Calculated properties

Task: estimate the r2SCAN+rVV10 result for an O atom (in C7H6O; bonded to C, and to Si of the surface) of reacted benzaldehyde (inserted into a surface Si-Si bond) on OH- and H-passivated Si(100)-2×1 (one of each per dimer, OH lining one side of the row and H the other) (at a coverage of 0.85/nm²) (remark: other products may be lower).
Answer: d_O-C 1.42 Å, oxygen–silicon bond distance to the surface 1.64 Å and height above the topmost non-hydrogen atom of the adsorbate-free surface -0.5 Å

Task: estimate the PBEsol ΔSCF on r2SCAN+rVV10 geometries result for a surface Ni atom (bonded to 5 Si, and to Se of the adsorbate; level with the adsorbate-free surface's top heavy atom) beside reacted H2Se (split into Se (on Ni and Si) and 2 × H (on Si)) on clean NiSi(010) surface (indexed in Pnma with b as the shortest axis) (at a coverage of 0.89/nm²) (remark: its lab check passed, but had no case like this; the thin slab distorts; the surface is metastable, as it has a lower form; its calibration, in a metal, may not carry over; other products may be lower).
Answer: Ni 2p3/2 core-electron binding energy (CEBE) from E$_F$ on a scale anchored to one measured line 853.02 eV

Q: What does r2SCAN+rVV10//rev-vdW-DF2 give for AlH$_3$F(ads) on Al$_3$Ta(110) with Al termination (remark: the same calculation in rev-vdW-DF2 missed its lab check; some starts fell apart, so it may be short-lived)?
A: The E$_{form}$ (ref. Al(s), HF(g), H$_2$(g)) is -2.70 eV.

Q: What does r2SCAN-D4//PBE0-D3(BJ) give for the gas-phase reaction GeMe3(NiPr2) → GeMe3(NHiPr) + propene (remark: not checked against measurements)?
A: The one-step enthalpy of the transition state relative to the reactants at 298 K is 252.4 kJ/mol.